Formula, Symmetry, System, Method, Remark, Substitutional energy [eV]
tetragonal ordered CuIn0.5Ga0.5S2, "I-4, No. 82", "Zn substituting for Cu (Zn_Cu) (site 1 of 2), 1 in 8", GGA-PBE, -, 0.29
Sn2Si4CGe5, P1, "In substituting for Sn (site 1 of 2), 1 in 4", GGA-PBE, -, 0.05
tetragonal ordered Sn0.5Si0.5O2, "P-421m, No. 113", "Bi substituting for Sn (Bi_Sn), 1 in 4", PET-OMat-S (machine-learned potential), -, 3.17
zinc blende tantalum monocarbide, -, "B substituting for C (B_C), 1 in 16", GGA-PBE, -, 1.13
monoclinic N3Nb2Ti, "P21/m, No. 11", "Hf substituting for Ti (Hf_Ti), 1 in 4", MACE-MPA-0 (machine-learned potential), -, -0.03
hexagonal BiN2STa, "P-6m2, No. 187", "Pb substituting for Bi (Pb_Bi), 1 in 6", r²SCAN, -, -0.05
SnSi5C6, P3m1, "Al substituting for Si (site 5 of 5), 1 in 15", MACE-MPA-0 (machine-learned potential), -, 0.30
TiMoN2, P-6, "W substituting for Mo (site 1 of 3), 1 in 9", r²SCAN, -, 0.18
orthorhombic AlAsPY, "Pmm2, No. 25", "S substituting for P (S_P), 1 in 8", GGA-PBE, doubtful: it includes the strain energy of another functional's geometry, -0.80
Ge7C, P3m1, "In substituting for Ge (site 5 of 7), 1 in 28", rev-vdW-DF2, doubtful: it includes the strain energy of another functional's geometry, 0.97
tetragonal ordered Sn0.25Ge0.75Se2, "P-4, No. 81", "Bi substituting for Ge (Bi_Ge) (site 1 of 2), 1 in 6", PW91, doubtful: it includes the strain energy of another functional's geometry, 1.00
tetragonal AgAl2NiRu, "I4mm, No. 107", "Pd substituting for Ru (Pd_Ru), 1 in 5", GGA-PBE, -, -1.12
tetragonal IrZr2, "I4/mcm, No. 140", "Si substituting for Ir (Si_Ir), 1 in 8", DFT-LDA, doubtful: it includes the strain energy of another functional's geometry, -0.24
ZrMo2, I41/amd, "Hf substituting for Zr, under -0.8% of biaxial strain in the (001) plane, 1 in 8", rev-vdW-DF2, doubtful: it includes the strain energy of another functional's geometry, -0.11
tetragonal tungsten digermanide, "I4/mmm, No. 139", "Al substituting for Ge (Al_Ge), 1 in 18", optB88-vdW, doubtful: it includes the strain energy of another functional's geometry, -0.88
BaMg2P2, P-3m1, "Ag substituting for Mg, 1 in 12", r²SCAN, -, 2.27
orthorhombic AlGaMgO4, "Imma, No. 74", "Na substituting for Mg (Na_Mg), 1 in 4", GGA-PBEsol, doubtful: it includes the strain energy of another functional's geometry, 4.75
K3BiO3, P213, "Cd substituting for Bi, 1 in 4", MACE-MPA-0 (machine-learned potential), -, 2.40
RuCuAl, F-43m, "Sn substituting for Al, 1 in 8", r²SCAN, -, 0.62
tetragonal CCoTS, "I-42m, No. 121", "Cr substituting for Co (Cr_Co), 1 in 4", r2SCAN+rVV10, doubtful: it includes the strain energy of another functional's geometry, 0.02
trigonal PtSe4Ti, "P-3m1, No. 164", "Sb substituting for Ti (Sb_Ti), 1 in 4", rev-vdW-DF2, doubtful: it includes the strain energy of another functional's geometry, 2.90
orthorhombic O8Ti3W, "Cmmm, No. 65", "Ta substituting for Ti (Ta_Ti) (site 1 of 2), 1 in 6", r2SCAN+rVV10, doubtful: it includes the strain energy of another functional's geometry, 1.20
TiTaC2, R-3m, "F substituting for C, 1 in 14", GGA-PBEsol, -, -1.95
GST124, -, "In substituting for Ge (In_Ge) in a sheet, 1 in 4", DFT-LDA, doubtful: it includes the strain energy of another functional's geometry, -0.21